Simulation summary

r2SCAN ΔSCF on r2SCAN+rVV10 geometries run on OH- and H-passivated Si(100)-2×1 (one of each per dimer, OH lining one side of the row and H the other), Mo atom (in C12H31MoN4; bonded to 4 N, and to O of the surface) of reacted Mo(NtBu)2(NMe2)2 (turned into C12H31MoN4 (with H from the slab, on O)), coverage 0.42 per nm² (remark: not checked against measurements; the surface is metastable, as it has a lower form; other products may be lower; less sure for a transition metal in a compound) finished: initial-state part of the Mo 3d5/2 shift (relative to Mo bonded to 4 N in gaseous Mo(NtBu)2(NMe2)2) = 0.98 eV